Simulation summary

Task: estimate the LDA result for Sr<sub>2</sub>CuRuFe<sub>2</sub>Si<sub>4</sub> (No. 21).
Answer: electronic density of states near the Fermi level (within about 0.2 eV) 0.778 states/eV per atom, electron spin polarization in an energy window around E<sub>F</sub> -38.43 % and highest spin moment of any atom 1.467 μB

Task: estimate the vdW-DF-cx result for tetragonal Au₂MgMnN₂Ni₄ (I4/mmm, no. 139) (under biaxial strain of -1% in the (100) plane) (remark: not the ground state).
Answer: electronic density of states near the Fermi level (within about 0.2 eV) 0.545 states/eV per atom, electron spin polarization in an energy window around E<sub>F</sub> -3.94 % and highest spin moment of any atom 3.091 μB

Task: estimate the PBEsol result for TiCrN (No. 129).
Answer: electronic density of states near the Fermi level (within about 0.2 eV) 0.608 states/eV per atom, shear modulus (VRH average) 165.4 GPa, Hill-averaged Young's modulus 414.1 GPa, elastic tensor component C<sub>11</sub> 503.8 GPa, elastic tensor component C<sub>12</sub> 166.7 GPa and elastic tensor component C<sub>13</sub> 162.2 GPa

Q: What does HSE06 give for V<sub>5</sub>Au (No. 65)?
A: The electronic density of states near the Fermi level (within about 0.2 eV) is 0.533 states/eV per atom.

Task: estimate the LDA result for PtZn<sub>3</sub> (No. 25).
Answer: electronic density of states near the Fermi level (within about 0.2 eV) 0.305 states/eV per atom, average v<sub>F</sub> 8.802 10⁵ m/s, shear modulus (VRH average) 67.32 GPa, Hill-averaged Young's modulus 180.6 GPa, Poisson's ratio (Hill) 0.341 and v<sub>L</sub> (polycrystal) 4.766 km s⁻¹

Task: estimate the LDA result for Ga<sub>2</sub>NAs (No. 160).
Answer: electronic density of states near the Fermi level (within about 0.2 eV) 0.142 states/eV per atom

Q: What does r²SCAN+SOC give for TiAuB (No. 63) (on the lattice of TiCuB)?
A: The electronic density of states near the Fermi level (within about 0.2 eV) is 0.287 states/eV per atom.

Task: estimate the r2SCAN result for MoCu (No. 123).
Answer: electronic density of states near the Fermi level (within about 0.2 eV) 0.677 states/eV per atom, average v<sub>F</sub> 5.940 10⁵ m/s, shear modulus (VRH average) 54.88 GPa, Hill-averaged Young's modulus 151.7 GPa, elastic tensor component C<sub>11</sub> 377.4 GPa and elastic tensor component C<sub>12</sub> 126.7 GPa

Task: estimate the PBEsol result for VTiCN (No. 160) (at 5 GPa).
Answer: electronic density of states near the Fermi level (within about 0.2 eV) 0.399 states/eV per atom and average v<sub>F</sub> 4.502 10⁵ m/s

Task: estimate the LDA result for Cu<sub>2</sub>NiSiS<sub>4</sub> (No. 121) (remark: not the ground state).
Answer: electronic density of states near the Fermi level (within about 0.2 eV) 0.771 states/eV per atom, electron spin polarization in an energy window around E<sub>F</sub> -5.54 % and highest spin moment of any atom 0.539 μB

Q: What does PBEsol give for Hf<sub>3</sub>NbCN<sub>3</sub> (No. 71) (on the lattice of Hf3ZrCN3)?
A: The electronic density of states near the Fermi level (within about 0.2 eV) is 0.297 states/eV per atom.

Q: What does r²SCAN+rVV10 give for NiCuTe (No. 216)?
A: The electronic density of states near the Fermi level (within about 0.2 eV) is 0.500 states/eV per atom, the average v<sub>F</sub> is 6.212 10⁵ m/s, the orientationally averaged unscreened plasma frequency is 5.736 eV and the direction-averaged ρλ is 9.709 10⁻¹⁶ Ω m².